Calculated properties

* NiP4F12 (I-43m): the Bethe-Salpeter equation for an X-ray absorption spectrum (on r²SCAN's bands) P K-edge XANES first-peak cross section (BSE) 1.04 Mb
* PHF4 (Pnma): the Bethe-Salpeter equation for an X-ray absorption spectrum (on r²SCAN's bands) P K-edge XANES first-peak cross section (BSE) 0.58 Mb